r2SCAN+rVV10 predicts that the Sb$_2$Se$_3$ (100)/cubic CdS (110) interface has an ideal work of separation of 0.357 J/m2, a closest atomic contact across the interface of 3.01 Å and an interface dipole potential step ΔV of -0.562 eV.
r2SCAN+rVV10 predicts that the LaGaO$_3$ (100)/rhombohedral BaTiO$_3$ (11-20) interface has an ideal work of separation of 2.92 J/m2, a closest atomic contact across the interface of 2.00 Å and an interface dipole potential step ΔV of 0.249 eV.
r2SCAN+rVV10 predicts that the NaCl (110)/monoclinic Ga$_2$O$_3$ (100) interface has an ideal work of separation of 0.513 J/m2, a closest atomic contact across the interface of 2.48 Å and an interface dipole potential step ΔV of -0.713 eV.
r2SCAN+rVV10 predicts that Fm-3m NaCl(110) on Cm AlGa3N4(010) [wurtzite (11-20)] has an ideal work of separation of 0.688 J/m2, a closest atomic contact across the interface of 2.26 Å and an interface dipole potential step ΔV of -1.72 eV.